* MoReS2Se2, sheet, uniaxial ΔL/L0 = +1.5% along the in-plane direction orthogonal to a shortest lattice vector: rSCAN computed bandgap energy 0.00 eV